Calculated properties

With PET-OMat-S (machine-learned potential), we obtain for a neutral Ti vacancy in TiMoAl4 (space group Amm2) (under -1% of biaxial strain in the (010) plane (on the ordered crystal's own axes), 36-atom cell, from the pure elements) (remark: doubtful: the cell isn't fully relaxed) a formation enthalpy of 1.5 eV.

Calculations on neutral antisite Nb on the Ti sublattice in TiNbAl₆ (space group Cmmm, No. 65) (supercell size: 48 atoms, reference: pure elements) with PET-MAD-S 1.6 (machine-learned potential) yield a formation enthalpy of -0.2 eV.

With PBEsol, we obtain for neutral antisite Ta on the Al sublattice (site 2 of 5) in TaWAl₁₀ (space group P312, No. 149) (supercell size: 36 atoms, reference: pure elements) (remark: doubtful: it includes the strain energy of another functional's geometry) a formation enthalpy of -0.3 eV.

Calculations on the neutral Cd vacancy (site 4 of 4) in Cd₂ZnSe₂Te (space group Cm, No. 8) (supercell size: 36 atoms, reference: pure elements) with SevenNet-l3i5+D3(BJ) (machine-learned potential) yield a formation enthalpy of 1.8 eV.

Calculations on the neutral Ag vacancy (site 2 of 8) in AuAg₂ (space group Cm, No. 8) (Au-rich limit, 36-atom supercell) with LDA (remark: doubtful: it includes the strain energy of another functional's geometry) yield a formation enthalpy of 1.3 eV.

Calculations on the neutral Ge vacancy (site 2 of 2) in HfZrGe₂O₈ (space group I4̄, No. 82) (supercell size: 24 atoms, reference: pure elements) with PBEsol yield a formation enthalpy of 11.3 eV.

With optB88-vdW, we obtain for a neutral Te-on-Zn antisite (site 2 of 2) in MgZnTe2 (space group R3m) (32-atom cell, from the pure elements) (remark: doubtful: it includes the strain energy of another functional's geometry) a formation enthalpy of 2.6 eV.

With PBEsol, we obtain for a neutral interstitial O atom in Al₂Pd₃ (space group I4/mmm, No. 139) (Al-rich limit, 25-atom supercell) (remark: doubtful: it includes the strain energy of another functional's geometry) a formation enthalpy of -1.6 eV.

Calculations on neutral antisite Sb on the Cd sublattice in a sheet of Cd₂SbPS₆ (supercell size: 30 atoms, reference: pure elements) with PBEsol (remark: doubtful) yield a formation enthalpy of 1.4 eV.

With PBEsol, we obtain for a neutral native As interstitial in zinc-blende gallium arsenide (space group F4̄3m, No. 216) (As-rich limit, 32-atom supercell) a formation enthalpy of 3.3 eV.

With r2SCAN, we obtain for the neutral Li vacancy (11-fold site) in Li₂Si (space group R3̄m, No. 166) (Si-rich limit, 24-atom supercell) a formation enthalpy of 0.8 eV.

Calculations on the neutral Sn vacancy in HfSnS₂Se₂ (space group P3m1, No. 156) (supercell size: 24 atoms, reference: pure elements) with r2SCAN (remark: doubtful: it includes the strain energy of another functional's geometry) yield a formation enthalpy of 3.3 eV.

With PBEsol, we obtain for the neutral S vacancy (site 3 of 6) in TiSnTaS₆ (space group P3m1, No. 156) (supercell size: 36 atoms, reference: pure elements) (remark: doubtful: it includes the strain energy of another functional's geometry) a formation enthalpy of 3.2 eV.

Calculations on a neutral P interstitial in Y2PCl3 (space group P4/mmm) (24-atom cell, from the pure elements) with PBEsol yield a formation enthalpy of 2.1 eV.

With r2SCAN, we obtain for neutral antisite P on the Al sublattice (site 3 of 4) in In₂Al₄P₃As₃ (space group Cm, No. 8) (supercell size: 36 atoms, reference: pure elements) a formation enthalpy of 3.2 eV.

With r2SCAN, we obtain for a neutral Ti vacancy in Ti3Co3GeSi2 (space group P31m) (27-atom cell, from the pure elements) a formation enthalpy of 3.1 eV.

Calculations on a neutral F vacancy (2-fold site) in PbF4 (space group I4/mmm) (25-atom cell, Pb-rich) with PBE+D3(BJ) yield a formation enthalpy of 0.4 eV.

With PBE, we obtain for a neutral Zr-on-Pb antisite (site 1 of 2) in Pb3ZrTi2O9 (space group Pmm2) (30-atom cell, from the pure elements) a formation enthalpy of -2.2 eV.

Calculations on a neutral N vacancy in VWN2 (space group Imm2) (32-atom cell, from the pure elements) with r2SCAN yield a formation enthalpy of 2.3 eV.

With AM05, we obtain for a neutral native S interstitial in Cd₂MgZnS₃Te (space group Pm, No. 6) (supercell size: 32 atoms, reference: pure elements) (remark: doubtful: it includes the strain energy of another functional's geometry) a formation enthalpy of 1.3 eV.

With SevenNet-l3i5 (machine-learned potential), we obtain for the neutral Ga vacancy in gallium phosphide (GaP) (space group I4̄m2, No. 119) (+1.2% biaxial (001) strain, 32-atom supercell, P-rich conditions) a formation enthalpy of 2.3 eV.

With PBE, we obtain for the neutral Al vacancy (site 1 of 3) in Al₃BP₄ (space group Cm, No. 8) (supercell size: 32 atoms, reference: pure elements) (remark: doubtful: the cell, or its vacuum, may be too small for this result) a formation enthalpy of 3.0 eV.

With MACE-MPA-0+D3(BJ) (machine-learned potential), we obtain for a neutral O vacancy (site 1 of 6) in Ta3NbO10 (space group Amm2) (28-atom cell, from the pure elements) a formation enthalpy of 5.6 eV.

With LDA, we obtain for a neutral interstitial F atom in WMoS₄ (space group R3m, No. 160) (supercell size: 24 atoms, reference: pure elements) (remark: doubtful: it includes the strain energy of another functional's geometry) a formation enthalpy of -0.5 eV.